Compound  Space group  Case  experiment  Method  Computed band gap Eg [eV]
hexagonal YScB4  P6/mmm, #191  -  -  HSE06  0.00
orthorhombic ZrCu2Ni2Ga  Imm2, #44  -  -  HSE06  0.00
B1 indium arsenide  -  -1% biaxial strain parallel to (001)  unstrained InAs (F-43m): band gap = 0.35 eV (298 K)  vdW-DF3-opt2  0.00
trigonal Cs3RbNa2As2  P3m1, #156  -  -  PBEsol  0.30
Cs2PbF6  P-3m1  at 1.5 GPa  -  PBE0  6.74
tetragonal Fe4Ir  I4/m, #87  -  -  PBEsol+SOC  0.00
trigonal Pb2CdSe2Te  P-3m1, #164  -  -  CAM-B3LYP+SOC  2.65
trigonal Cs2AgRhCl6  P-3m1, #164  -  -  HSE06  2.92
rhombohedral molybdenum triboride  R-3m, #166  +2.4% biaxial strain parallel to (0001), zero out-of-plane strain  -  HSE12s  0.00
NaPbIrH6  P3m1  -  -  PBEsol  1.89
monoclinic gold(III) phosphate  C2/c, #15  -  -  N12-SX  3.77
cubic BaCaZnSn  F-43m, #216  -  -  HSE06  0.29
rhombohedral IGZO  R3m, #160  -  InGaZnO4 (phase not stated): band gap = 3.4 eV  DSH  4.34
tetragonal Sc2InAlN4  P4mm, #99  +2.25% biaxial strain parallel to (001)  -  SCAN  0.70
monoclinic nickel monoboride  C2/m, #12  -  NiB (Cmcm): band gap = 0 eV (metallic, no gap)  HSE06  0.00
tetragonal BeCdO2  I-42d, #122  at 3 gigapascals  -  r²SCAN  1.97